Within PBEsol, Nb6O [Fddd] is found to have an energy of formation of -0.57 eV/atom.
Ta48CrSi15 [#1] was studied in r2SCAN, where its energy of formation equals -0.43 eV/atom.
ZrTc [#221] was studied in r2SCAN, where its energy of formation equals -0.40 eV/atom.
Ba3LaRu2Ta2O12 [#224] was studied in r2SCAN, where its energy of formation equals -2.80 eV/atom.
Ba(PF6)2 [P-421m] was studied in HSE06+D3, where its energy of formation equals -3.08 eV/atom.
Within r2SCAN, YHfN2 [#194] is found to have an energy of formation of -1.87 eV/atom.
Within r2SCAN, NaZr2TaC2O2 [#166] is found to have an energy of formation of -1.89 eV/atom.
Within r²SCAN+rVV10, (CH4)8(CS2) [#5] is found to have an energy of formation of -0.21 eV/atom.